Computed values

- gaseous NiCl, name: nickel monochloride: binary-encounter-Bethe (BEB) theory on G0W0 levels//ωB97X-D3(BJ) (remark: not checked against measurements; an electronic state is unsure) total electron-impact ionization cross section at 70 eV 7.32 Å², total electron-impact ionization cross section at 100 eV 7.52 Å², total electron-impact ionization cross section at 200 eV 6.75 Å², total electron-impact ionization cross section at 500 eV 4.54 Å², total electron-impact ionization cross section at 1000 eV 2.93 Å²
- MgZnO2 (Pmc21) with Si on 6.25% of the Zn sites (1.3×10²¹ cm⁻³), ordered alloy, periodic array of neutral dopants, at the undoped r2SCAN lattice, no spin-orbit coupling: LAK on r2SCAN geometries (remark: not checked against measurements) shift of the valence band edge on doping (aligned at the host's cores) -0.021 eV, spectral weight kept by the valence band edge 84 %, share of the valence band edge on Si 0.0 %, shift of the conduction band edge on doping (aligned at the host's cores) -0.128 eV, spectral weight kept by the conduction band edge 98 %, share of the conduction band edge on Si 1.3 %